Computed values

cubic ScRh2Sn (110) (space group Fm-3m, no. 225) | r2SCAN meta-GGA | vacuum work function 4.1 eV